Computed values

| Compound | Symmetry | System | Method | Result |
|---|---|---|---|---|
| Ti2Rh | I4/mmm | - | r²SCAN+D3(BJ)-ATM | DOS near EF (about ±0.2 eV) 0.425 states/eV per atom; average electron speed at the Fermi level 4.380 10⁵ m/s |
| Zr4GaSi | - | (101) film, about 8 Å thick, orientation given in the ordered crystal's axes, with tin in place of the outermost gallium | rev-vdW-DF2 | DOS near EF (about ±0.2 eV) 0.888 states/eV per atom |
| SrIn2Bi | - | (100) film, about 10 Å thick, orientation given in the ordered crystal's axes, with aluminum in place of the outermost indium | PBEsol | DOS near EF (about ±0.2 eV) 0.523 states/eV per atom |
| CrRh3 | P6_3/mmc | - | mBEEF | DOS near EF (about ±0.2 eV) 1.047 states/eV per atom; spin polarization near the Fermi level 32.40 %; largest atomic spin magnetic moment 2.916 μB |